Computed values

- PbHClF2 [#11]: DFT (r2SCAN) mean Bader charge on lead atoms 1.53 e, mean Bader charge on hydrogen atoms 0.75 e, mean Bader charge on chlorine atoms -0.68 e, mean Bader charge on fluorine atoms -0.80 e